{"formula": "clean MgO(100) with adsorbed AlCl3", "case": "molecular adsorbate, areal density 0.71 nm⁻²", "xc": "r²SCAN+rVV10", "shortest Cl_ads–Mg_surf bond distance [Å]": 2.67, "shortest Al_ads–O_surf bond distance [Å]": 1.78, "largest Δr(Al–Cl) upon adsorption [Å]": 0.087}